DFT results

(100) face of bare copper, ordered monolayer of the alcohol C12H26O (R-OH → RO* + ½ H2, R = dodecyl) by optB88-vdW on rev-vdW-DF2 geometries (remark: not checked against measurements; a small difference, which magnifies errors) => ΔE per added molecule (3.94 → 4.51 molecules/nm², ΔE < 0 favorable) -2.2 eV, ΔE per added molecule (4.51 → 5.26 molecules/nm², ΔE < 0 favorable) -1.9 eV
the reaction Ru(C2H5)Cp(CO)2* → Ru(C2H5)(CO)2* + (Cp)* on Ru(10-15) precovered with 11.8 H per nm², 1.69 nm² cell by r2SCAN+rVV10//rev-vdW-DF2 (remark: the same calculation in rev-vdW-DF2 missed its lab check on clean surfaces' barriers; the barrier may be too high, as the path starts above the reactants' lowest state; DFT didn't follow the whole path) => activation barrier relative to the adsorbed reactant 1.12 eV, E$_{TS}$ − E(gas-phase reactant) -1.47 eV
the reaction H2* → 2 H* on Ni/Si-terminated NiSi(111) precovered with 1.9 (EtCp) per nm², 1.54 nm² cell by harmonic transition-state theory on r2SCAN+rVV10//rev-vdW-DF2 (remark: the same calculation in rev-vdW-DF2 missed its lab check on clean surfaces' barriers) => log₁₀ of the forward rate constant k$_f$ (s⁻¹) at 200 °C 9.1, log₁₀ of the forward rate constant k$_f$ (s⁻¹) at 300 °C 9.3, log₁₀ of the forward rate constant k$_f$ (s⁻¹) at 400 °C 9.5, log10 of the reverse rate constant in s⁻¹ at 300 °C, per site at unit coverages -0.1
a 4-atom Al cluster on bare TiC(100), lowest form found, unreacted with the surface by r2SCAN+rVV10 (remark: this method missed its lab check) => energy gain per atom on clustering of isolated adatoms (positive if clustering is favorable) 0.89 eV, energy to remove one atom from the cluster as an isolated adatom 2.06 eV, E$_f$/atom, referenced to the bulk metal -0.02 eV, E$_b$ = (E$_{slab}$ + n E$_{atom}$ − E$_{cluster}$/slab)/n 3.76 eV, energy cost of dividing into two surface-bound clusters with 2 and 2 atoms 2.54 eV